Simulation summary

Ti3S5Se (space group P3m1); rVV10+SOC; average DOS within approximately ±0.2 eV of the Fermi level: 0.625 states/eV per atom
Sc3Pd2Ni (space group P4/mmm), -2% uniaxial strain along [110]; HSE06 hybrid DFT; theoretical bandgap: 0.00 eV
tetragonal Zn₄Cu₃Au (space group P4/mmm, No. 123); r2SCAN+SOC; average DOS within approximately ±0.2 eV of the Fermi level: 0.242 states/eV per atom
rhombohedral IrMo₃Zr₂ (space group R3̄m, No. 166), +1.5% shear strain between [11-20] and [1-100]; HISS; average DOS within approximately ±0.2 eV of the Fermi level: 0.576 states/eV per atom; E_strain: 0.803 meV atom⁻¹; shear stress: 0.972 GPa